First-principles data

## In2GeO in R-3m
MACE-MPA-0 (machine-learned potential) results
elastic stiffness constant C44: 8.95 GPa
ν_VRH: 0.385
longitudinal wave speed cL in a polycrystal: 3.335 km s⁻¹
speed of sound (shear waves, polycrystal): 1.443 km s⁻¹
elastic-constant Debye temperature TD: 178.5 K

## ordered Ge0.3Si0.7 in R3m
MACE-MPA-0 (machine-learned potential) results
elastic stiffness constant C44: 39.63 GPa
ν_VRH: 0.265
theoretical Vickers hardness (Hv, empirical model): 6.869 GPa
longitudinal wave speed cL in a polycrystal: 6.622 km s⁻¹
speed of sound (shear waves, polycrystal): 3.744 km s⁻¹
elastic-constant Debye temperature TD: 447.9 K

## MgIn2SnAs4 in I-42m
DFT (PBEsol) results
elastic stiffness constant C44: 32.32 GPa
ν_VRH: 0.306
longitudinal wave speed cL in a polycrystal: 4.119 km s⁻¹
speed of sound (shear waves, polycrystal): 2.179 km s⁻¹
elastic-constant Debye temperature TD: 239.3 K

## Hf2TaWC4 in I4/mmm
PET-OMat-S (machine-learned potential) results
elastic stiffness constant C44: 174.3 GPa
ν_VRH: 0.218
longitudinal wave speed cL in a polycrystal: 6.276 km s⁻¹
speed of sound (shear waves, polycrystal): 3.771 km s⁻¹
elastic-constant Debye temperature TD: 549.0 K

## InAl2PSb2 in P3m1
PET-MAD-S 1.6 (machine-learned potential) results
elastic stiffness constant C44: 25.61 GPa
ν_VRH: 0.289
theoretical Vickers hardness (Hv, empirical model): 4.085 GPa
longitudinal wave speed cL in a polycrystal: 4.563 km s⁻¹
speed of sound (shear waves, polycrystal): 2.486 km s⁻¹
elastic-constant Debye temperature TD: 271.8 K

## TaV2N3 in P31m
PET-OMAD-S (machine-learned potential) results
elastic stiffness constant C44: 44.56 GPa
ν_VRH: 0.401
longitudinal wave speed cL in a polycrystal: 6.004 km s⁻¹
speed of sound (shear waves, polycrystal): 2.445 km s⁻¹
elastic-constant Debye temperature TD: 368.6 K

## CdZn3S3Te in P3m1
DFT (PBEsol) results
elastic stiffness constant C44: 16.58 GPa
ν_VRH: 0.340
longitudinal wave speed cL in a polycrystal: 4.328 km s⁻¹
speed of sound (shear waves, polycrystal): 2.130 km s⁻¹
elastic-constant Debye temperature TD: 252.4 K

## LiScNiSi in F-43m
DFT (PBEsol) results
elastic stiffness constant C44: 96.59 GPa
ν_VRH: 0.222
longitudinal wave speed cL in a polycrystal: 7.176 km s⁻¹
speed of sound (shear waves, polycrystal): 4.289 km s⁻¹
elastic-constant Debye temperature TD: 601.8 K

## In2Al2PSb3 in R3m
MACE-MPA-0 (machine-learned potential) results
elastic stiffness constant C44: 18.57 GPa
ν_VRH: 0.312
theoretical Vickers hardness (Hv, empirical model): 3.170 GPa
longitudinal wave speed cL in a polycrystal: 4.064 km s⁻¹
speed of sound (shear waves, polycrystal): 2.124 km s⁻¹
elastic-constant Debye temperature TD: 226.9 K

## BaAuSi3 in I4mm
SevenNet-0 (machine-learned potential) results
elastic stiffness constant C44: 15.88 GPa
ν_VRH: 0.404
longitudinal wave speed cL in a polycrystal: 3.845 km s⁻¹
speed of sound (shear waves, polycrystal): 1.541 km s⁻¹
elastic-constant Debye temperature TD: 188.2 K

## MoPd6Al in P4/mmm
PET-OMat-S (machine-learned potential) results
elastic stiffness constant C44: 88.90 GPa
ν_VRH: 0.307
longitudinal wave speed cL in a polycrystal: 5.042 km s⁻¹
speed of sound (shear waves, polycrystal): 2.659 km s⁻¹
elastic-constant Debye temperature TD: 358.9 K

## ordered Hf0.75Ti0.25RhSb in P-43m
DFT (PBEsol) results
elastic stiffness constant C44: 70.98 GPa
ν_VRH: 0.312
longitudinal wave speed cL in a polycrystal: 4.867 km s⁻¹
speed of sound (shear waves, polycrystal): 2.545 km s⁻¹
elastic-constant Debye temperature TD: 313.4 K

## AsSeBr in P63mc
PET-OMat-S+D3(BJ) (machine-learned potential) results
elastic stiffness constant C44: 7.24 GPa
ν_VRH: 0.255

## CuPd3Ni4 in R-3m
MACE-MPA-0 (machine-learned potential) results
elastic stiffness constant C44: 65.92 GPa
highest Γ-point phonon frequency of the simulation cell: 274.0 cm^-1
excess enthalpy over a mechanical mixture of R-3m PdNi and R-3m CuNi: 0.866 meV/atom
ν_VRH: 0.314
longitudinal wave speed cL in a polycrystal: 5.207 km s⁻¹
speed of sound (shear waves, polycrystal): 2.713 km s⁻¹

## BiTeF in P63mc
PET-MAD-S 1.6 (machine-learned potential) results
elastic stiffness constant C44: 2.90 GPa
ν_VRH: 0.331

## HfTa2Ru3 in P4/mmm
MACE-MPA-0 (machine-learned potential) results
remark: doubtful: the cell is unstable against strain in DFT
elastic stiffness constant C44: 49.39 GPa
ν_VRH: 0.457